{"compound": "B in place of one Si atom in the top plane of the Si-terminated ZrSi2(021) surface", "system": "axes c < a < b", "method": "rev-vdW-DF2", "nearest-neighbor B–Zr distance [Å]": 2.44}